Computed values

formula; symmetry; system; theory; result
Ti4TaRu; C2/m; (110) surface, 11.6 Å film; DFT (LDA); theoretical band gap 0.00 eV
La₂Pd₃AgP₄; C222; Au substituting for Pd (4-fold site), 1 of 9 replaced; vdW-DF2; substitution energy 0.60 eV